HSE06 run on trigonal Al4PAsSb2 (P3m1, #156) finished: calculated largest energy gap near the Fermi level = 1.034 eV, calculated E_LUMO − E_HOMO = 1.034 eV
HSE06+D3(BJ) run on monoclinic Sn3GeSSe7 (Cm, #8), Te on the Se site (Te_Se) (site 6 of 7), 1 in 21 finished: calculated largest energy gap near the Fermi level = 0.787 eV, calculated E_LUMO − E_HOMO = 0.787 eV